DFT results

When tetragonal Be2SiC2 [P42/nmc] is calculated with r2SCAN+rVV10, the formation energy is -0.11 eV atom⁻¹.